Simulation summary

| Compound | Space group | System | Theory | Remark | Change in the relaxed work of separation per Ge atom (its segregation energy from the crystal to the new surface, negative if it embrittles) [eV] | Relative change in the relaxed work of separation (from the pure crystal's) [%] |
|---|---|---|---|---|---|---|
| Fe | Im-3m | (110) cleavage through a layer of substitutional Ge on Fe sites, Ge areal density 4.55 nm⁻², i.e. 1 per 4 in-plane primitive cells, uncharged cell, interlayer spacing 1.97 Å at the cut | RPBE on rescaled PBEsol geometries | the same calculation in PBEsol missed its lab check | -1.12 | -17.5 |